Calculated properties

Q: What does MS0 give for MgZrCo4 (F-43m)?
A: The volume is 13.3 Å³ per atom.

Task: estimate the PBEsol+D3 result for NaZnSO4F (C2/c).
Answer: volume 11.3 Å³ per atom

Task: estimate the HISS result for MgAg2SiSe4 (I-42m).
Answer: volume 25.1 Å³ per atom

Task: estimate the r2SCAN result for Mn2PtGe (P4/mmm).
Answer: volume 14.9 Å³ per atom

Q: What does r2SCAN give for VCo3Te4 (P-43m)?
A: The volume is 22.1 Å³ per atom.

Task: estimate the LDA result for Sc3Ru2Pt (P4/mmm).
Answer: volume 15.9 Å³ per atom

Q: What does r²SCAN+rVV10 give for KRbLaYS4 (P2/m)?
A: The volume is 28.1 Å³ per atom.

Task: estimate the rVV10 result for ZrTiSnS6 (P3m1) (+2% uniaxial strain along [11-20]).
Answer: volume 22.4 Å³ per atom